First-principles data

At the PBEsol+D3(BJ)+SOC level, BaMgPH (space group P63mc) (-1% biaxial strain in the (0001) plane) shows a strain energy Es of 1.496 meV/atom and a direction-averaged in-plane stress σip (positive for tension) of -1.129 GPa. At the DFT-PBEsol level, Al₄PAs₂Sb (space group No. 25) shows an electron band mass of 0.26 m_0. According to PET-OMat-S (machine-learned potential), PtPd5 (space group P-6m2) has a compression modulus of 174 GPa. According to DFT-PBEsol, FeNiF₆ (space group No. 148) has a volume of 12 Å³/atom.